Calculations on bilayer α-In₂Se₃ with oppositely polarized layers (tetrahedral sides inward) in AcBbA BcCaB registry (P = 8 GPa along the layer normal, ABC notation starting at the bottom, uppercase for anion sites) with rev-vdW-DF2 with spin-orbit coupling (remark: not checked against measurements; a layer's own planes slip at some shifts, so it may keep its form only by symmetry; the stacking is a saddle in r2SCAN+rVV10 once the layers' own planes may shear) yield a valence band maximum relative to the vacuum above (at 0.39 of the way from Γ to M) of -6.605 eV, a share of the valence band maximum on layer 1 from the bottom of 15 %, a share of the valence band maximum on layer 2 from the bottom of 85 %, a conduction band minimum relative to the vacuum above (at Γ) of -6.079 eV, a share of the conduction band minimum on layer 1 from the bottom of 41 % and a share of the conduction band minimum on layer 2 from the bottom of 59 %.
Calculations on a substitutional W dopant in diamond (carbon) (neutral defect with 2 unpaired electrons) with HSE06 (remark: from a small supercell, whose images affect the defect strongly) yield an on-site force constant of W (in any direction) of 51.5 eV/Å².
Calculations on an isolated pair of neutral Ar and Zn atoms (lowest electronic state found) with scalar-relativistic r²SCAN yield an energy of the next electron configuration found above the lowest (0.35 Å apart) of 0.68 eV, an energy of the next electron configuration found above the lowest (0.4 Å apart) of 0.30 eV and an energy of the next electron configuration found above the lowest (0.6 Å apart) of 0.54 eV.
With r²SCAN+rVV10, we obtain for a bilayer of H-WSTe (Te-W-S from the bottom) on WSe2 with its upper layer shifted 1/6 of the cell's long diagonal from AbA AbA stacking (sites lettered from the bottom, anions in capitals, strained to a common lattice, AbA BcB is at 1/3) (remark: not checked against measurements) an energy relative to AbA BcB stacking of 37.06 meV per unit cell, an interlayer spacing between the facing atomic planes of 3.819 Å and an electrostatic potential step (vacuum above minus below) of -1399.2 mV.
With LC-ωPBE-D3(BJ)/SMD//B3LYP-D4, we obtain for the wet-etch step in which aqueous H₂O₂ breaks the Ge-O bond of the GeO₂ cluster model Ge(OH)₃-OGeH₃ while keeping its own O-O bond (associative pathway, 3 additional explicit waters, etchant concentration 1 mol/L) (remark: this method missed its lab check) a Gibbs energy of the product complex relative to the separated reactants (25 °C) of 45.4 kJ/mol.
Calculations on the reaction Si-CH3 + H2O → Si-OH + CH4 of one molecule with one Si-CH3 bond in Si₃₀C₁₀O₅₅H₃₀ model of organosilicate glass (SiCOH) with a methyl-to-silicon ratio of 1:3 (at one 1.83 Å bond picked as typical, with the attacked Si bonded to O at 1.61, O at 1.63, O at 1.65 and C at 1.83 Å, and the leaving C to 3 H and 1 Si at angles of 110°, 111° and 112° to the bond, before the molecule comes) with r²SCAN+rVV10 (remark: the glass is a bond-switching model) yield a Bader charge of the attacked Si of 3.14 e and a Bader charge of the leaving C of -0.79 e.
Calculations on the 8-formula-unit SrTiO₃ perovskite supercell with 4 Ba substituted for Sr (one quasi-random cell, (001) film at -1% biaxial strain, space group P42mc, pseudocubic axes a ≤ b, single domain at 0 K and fixed strain) with PBEsol (remark: the same calculation in r2SCAN+rVV10 missed its lab check; for one orientation of the dopants; the cell is polar, so this may be a frozen ferroelectric's response; omits the quantum motion that keeps real SrTiO3 non-polar) yield a permittivity between fields of ±1 MV/cm (normal to the film) of 40.6, a polarization induced by 1 MV/cm (normal to the film, in the stiffer sense) of 3.22 μC/cm² and an energy density stored at 1 MV/cm (normal to the film, in the stiffer sense) of 1.56 J/cm³.
Calculations on the acid dissociation [BiF(H₂O)₇]²⁺ ⇌ [BiF(OH)(H₂O)₃]⁺ + 3 H₂O + H⁺ in water with LC-ωPBE-D3(BJ)/SMD//B3LYP-D4 with no outer waters and a literature proton hydration energy (remark: the same calculation in ωB97M-V/SMD missed its lab check; the method's mean absolute error on like measurements is 4.1 log units) yield a pKa at 25 °C of -2.2.
With LAK on r²SCAN geometries, we obtain for an In atom (bonded to 6 O; 3.99 Å from the defect) at an O vacancy holding two H (charge +2; as one H on metal and a hydroxyl; the missing O was bonded to 2 In and 2 Zn; nearest metals Zn at 1.9 Å, In at 2.2 Å, In at 2.2 Å, Zn at 2.6 Å and Zn at 3.5 Å) in amorphous multicomponent oxide with In, Ga and Zn cations in a mole ratio of 2:1:1 (remark: such values missed their lab check, which had only other elements; a learned potential made the glass) a quadrupole coupling C_Q of ¹¹⁵In of 235 MHz.
Calculations on the gas-phase reaction e + CFBr₂I → CFBrI + Br⁺ + 2e with B2GP-PLYP-D3(BJ)//ωB97X-D3(BJ) (remark: this method's mean absolute error is over its lab check's limit) yield a thermochemical threshold energy at 0 K of 14.11 eV.
With r²SCAN+rVV10, we obtain for the ligand transfer F* + AlCl(CH3)2 → Cl* + AlF(CH3)2, which hands Cl to a top Ga atom (originally bonded to 3 F and 2 O; already with 1 Cl in place of as many F) on fluorinated β-Ga2O3(010), with 11.6 F per nm² (1.37 nm² cell) (remark: the surface is metastable, as it has a lower form) a zero-point correction to the activation barrier (from the adsorbed state) of -0.01 eV, a zero-point correction to the transition-state energy (relative to the separated reactants) of 0.06 eV and a zero-point correction to the adsorption energy before reaction of 0.07 eV.
With ωB97M-V//ωB97X-D3(BJ), we obtain for the gas-phase dissociative ionization e⁻ + GaCl(NMe3) → GaCl + NMe3⁺ + 2 e⁻ (remark: not checked against measurements) a thermochemical threshold energy at 0 K of 8.28 eV.
With ωB97M(2)//PBE0-D3(BJ), we obtain for the gas-phase reaction Ir(MeCp)(CO)2 + H2 → IrH(CO)2 + MeCpH (remark: not checked against measurements; the saddle lies below the separated products; oxidative addition wasn't searched) an activation enthalpy at 298 K (one step, from separated reactants) of 168.1 kJ/mol.
With r²SCAN+rVV10//rev-vdW-DF2, we obtain for NO adsorbed on Ru/Si-terminated CsCl-type RuSi(110) (remark: the same calculation in rev-vdW-DF2 missed its lab check) an adsorption energy (negative if bound) of -1.92 eV and a formation energy (against NH3(g), H2O(g) and H2(g)) of 2.54 eV.
Calculations on the vapor-phase conversion of SiBr₄ and AlH₃ into SiHBr₃ and AlH₂Br by exchange of ligands with ωB97X-D3(BJ) yield a transition-state entropy at 298 K and 1 bar (relative to the separated reactants, singlet path, step 1 of 2) of -141.1 J/(mol K) and a zero-point contribution to the transition-state enthalpy (relative to the separated reactants, singlet path, step 1 of 2) of 8.6 kJ/mol.
Calculations on HI on Co/Si-terminated CoSi₂(110) with detailed balance with unit sticking on rev-vdW-DF2 (remark: this method missed its lab check on binding energies; some starts fell apart, so it may be short-lived) yield a log10 of the desorption rate constant in s⁻¹ (200 °C) of 9.4, a log10 of the desorption rate constant in s⁻¹ (300 °C) of 10.3 and a log10 of the desorption rate constant in s⁻¹ (400 °C) of 10.8.
With r2SCAN, we obtain for interstitial F in amorphous In-Ga oxide (In:Ga = 3:1) (at a site where it rests at charge -1 as a fluoride ion, with F bonded to In at 2.07 Å, In at 2.08 Å, Fermi level at the conduction band minimum, against ½F2) (remark: a learned potential made the glass; not checked against measurements; one site in one model) a formation energy (charge -1) of -2.67 eV.
With ωB97X-D3(BJ), we obtain for gaseous SnCl3(NEtMe) (name: trichloro(ethylmethylamido)tin) a Hirshfeld charge on the Sn atom of 0.58 e, a least positive Hirshfeld charge on one Cl atom of -0.18 e, a most positive Hirshfeld charge on one Cl atom of -0.17 e and a Hirshfeld charge on the ethylmethylamido ligand of -0.06 e.
With LC-ωPBE-D3(BJ)/SMD//B3LYP-D4, we obtain for the reaction of Sn(OH)₃(OSn(OH)₃) with CH₃COOH in water to give Sn(OH)₃(OC(O)(CH₃)) and Sn(OH)₄ (non-ionized species at 1 mol·L⁻¹ in pure water, solvent not modeled explicitly) (remark: checked against only a few measurements) a Gibbs energy of reaction at 25 °C of 11.7 kJ/mol.
With RPA@PBEsol//r²SCAN+rVV10, we obtain for AlCl3 adsorbed on amorphous SiO2 with 4.1 F per nm² (coverage 0.69 per nm², intact) (remark: not checked against measurements; one small patch, and a learned potential made the glass; counts from the monomer, though the vapour can be largely dimers; the surface is metastable, as it has a lower form) an adsorption energy (negative if bound) of -0.70 eV.
Calculations on gaseous V(NEtMe)3 (name: tris(ethylmethylamido)vanadium) with ωB97M-V//ωB97X-D3(BJ) (remark: spin-contaminated) yield a V 3d share of the orbital emptied by vertical ionization of 82 %, a V 4s share of the orbital emptied by vertical ionization of 10 % and a root-mean-square radius of the orbital emptied by vertical ionization of 1.2 Å.
Calculations on the B–S pair (neutral atoms, isolated) (energetically lowest electronic state obtained) with scalar-relativistic r²SCAN yield a highest occupied orbital energy (1.3 Å apart) of -7.11 eV and a highest occupied orbital energy (1.4 Å apart) of -7.39 eV.
Calculations on Ge migration by the interstitial mechanism in MoSi2 [I4/mmm] with r2SCAN yield a magnetic moment of Ge (in the lowest state) of 0.0 μB, a relaxation volume (in the lowest state) of 21.3 Å³, a shortest Ge-Si distance (in the lowest state) of 2.53 Å and a shortest Ge-Mo distance (in the lowest state) of 2.57 Å.
Calculations on an O atom (bonded to 1 In, 1 Ga and 1 Zn; to 1 In, 1 Ga and 2 Zn without the defect; 3.54 Å from the defect) at interstitial H (charge -1; as a hydroxyl; nearest metals Zn at 2.4 Å, Ga at 2.4 Å, Zn at 2.5 Å, In at 2.7 Å and In at 2.8 Å) in amorphous form of InGaZnO₄ with r2SCAN (remark: not checked against measurements; a learned potential made the glass; metals trap two of the electrons, and in HSE06 such forms are almost never as stable as charge +1; without the cell's charged background, about 0.2 eV higher per unit of positive charge; with the core hole its sign may differ) yield an initial-state O 1s binding-energy shift (relative to its element's mean in the defect-free film) of -0.58 eV and an initial-state O 1s binding-energy shift (relative to the same atom without the defect) of -0.70 eV.